Computed values

a-InGaZnO₄, O atom (bonded to 2 In, 1 Ga and 1 Zn; 3.75 Å from the defect) at an O vacancy holding one H (charge +1; as H on metal; the missing O was bonded to 1 In and 3 Ga; nearest metals Ga at 2.0 Å, Ga at 2.3 Å, Ga at 2.4 Å, In at 2.5 Å and Ga at 3.7 Å)
functional: r²SCAN
remark: such values missed their lab check; a learned potential made the glass; the sign means little, as η is near 1
oxygen-17 quadrupolar coupling C_Q: 2.56 MHz
quadrupolar asymmetry parameter ηQ: 0.93

diamond cubic Si, S_{Si}, net charge +2 e
functional: GGA-PBEsol
remark: from a small supercell, whose images affect the defect strongly
isotropic on-site force constant of S: 6.5 eV/Å²

In-Ga-O in the amorphous phase (In:Ga at. ratio 3:1), O atom (of a hydroxyl; neighbours In at 2.15 Å (which has 6 O), In at 2.19 Å (5 O); H at 0.972 Å; 0.97 Å from the defect) at interstitial H (charge -1; as a hydroxyl; nearest metals In at 2.6 Å, In at 2.6 Å, In at 3.2 Å, Ga at 3.2 Å and In at 3.3 Å)
functional: r²SCAN ΔSCF
remark: a learned potential made the glass; it may ionize in a larger cell; metals trap two of the electrons, and in HSE06 such forms are almost never as stable as charge +1; without the cell's charged background, about 0.2 eV higher per unit of positive charge
O 1s XPS binding energy shift vs. the mean over O atoms in the defect-free film: 0.94 eV

SiF3 adsorbed on Si-terminated tetragonal MoSi2(112)
functional: rev-vdW-DF2
shortest silicon-silicon bond from adsorbate to surface: 2.33 Å
adsorbate F–Si bond length: 1.60 Å

Si_Mo in free-standing monolayer 2H-MoS₂
functional: HSE
remark: such values missed their lab check
(+1/0) CTL above the VBM: 0.13 eV
(+1/0) CTL below the CBM: 2.10 eV
defect level ε(+1/0) with respect to the vacuum level: -6.25 eV
(0/-1) CTL above the VBM: 1.26 eV
(0/-1) CTL below the CBM: 0.96 eV
defect level ε(0/-1) with respect to the vacuum level: -5.12 eV

monoclinic HfO₂ (space group P2₁/c, No. 14), Co_{Hf}, charge -2, spin 3/2, about C1 symmetry, nucleus: O with 3 Hf at 2.09 to 2.17 Å and 1 Co at 2.29 Å, 2.29 Å from the atom with the most spin
functional: HSE
local p-channel spin population (PAW-sphere projection): 0.016 electrons

wurtzite-type GaN with yttrium substituted on 8.33% of the cation sites, (0001) thin film, +3% epitaxial strain, one Ga₄₄Y₄N₄₈ SQS supercell, lowest unconstrained path found for ferroelectric switching of 48 f.u.
functional: HSE06 on r²SCAN+rVV10 geometries
remark: not checked against measurements
barrier height for polarization switching: 81.6 meV per formula unit

monoclinic VBr₂ (space group C2/m, No. 12)
functional: rev-vdW-DF2
remark: open d shells are described poorly without a U
nearest Br–V separation: 2.617 Å

bare Co(0001), reaction Ru(dmbd)(CO)3 → Ru(dmbd)(CO)2* + CO* (Ru(dmbd)(CO)3 = tricarbonyl(2,3-dimethylbutadiene)ruthenium), 0.84 nm² cell, gas at 10 Pa
functional: transition-state theory on r²SCAN+rVV10
remark: this method missed its lab check on sticking probabilities
log10 of the site-normalised net rate (s⁻¹) at 150 °C, parallel reactions not considered: 4.2
log10 of the site-normalised net rate (s⁻¹) at 250 °C, parallel reactions not considered: 4.1
log10 of the site-normalised net rate (s⁻¹) at 350 °C, parallel reactions not considered: 4.0
log10 of the site-normalised net rate (s⁻¹) at 450 °C, parallel reactions not considered: 3.9

gaseous AsF, name: arsenic monofluoride
functional: binary-encounter-Bethe (BEB) theory on Hartree-Fock orbitals with an ωB97M-V threshold
remark: not checked against measurements
ionization rate constant Kiz for Maxwellian electrons at Te = 2 eV: 2.4e-16 m³/s
ionization rate constant Kiz for Maxwellian electrons at Te = 3 eV: 1.5e-15 m³/s
ionization rate constant Kiz for Maxwellian electrons at Te = 5 eV: 8e-15 m³/s
ionization rate constant Kiz for Maxwellian electrons at Te = 10 eV: 3.6e-14 m³/s

vapor-phase conversion of BCl₃ and CH₃ into BCl₂ and CH₃Cl by an abstraction mechanism
functional: ωB97X-D3(BJ)
C–Cl internuclear separation for the new bond in the second-listed product: 1.77 Å
Mayer bond index for the C-Cl bond formed in the second product: 0.97
q_Hirshfeld(C) in product 2: -0.08 e

Hf(OtBu)4 adsorbed on Ru(0001), with a full layer of H in fcc hollows, 0.63 intact molecules per nm²
functional: vdW-DF2
remark: not checked against measurements
adsorption energy, defined as E(adsorbate/surface) − E(surface) − E(free adsorbate): -0.86 eV